Calculated properties

alpha-quartz O2Si | non-SCC DFTB (tight binding) | lowest optical phonon at the zone centre (negative if imaginary): 110.8 cm⁻¹
ZrSiO4 (I41/amd), -3% uniaxial strain along [110] | r²SCAN | lowest optical phonon at the zone centre (negative if imaginary): 130.4 cm⁻¹ | mean electronic relative permittivity: 3.884 | long-wavelength refractive index (mean over directions): 1.971 [expt.: unstrained ZrSiO4 (zircon, I41/amd): electronic permittivity 3.84 (above 10^12 Hz), refractive index 1.923 (at 589.3 nm, 293 K)]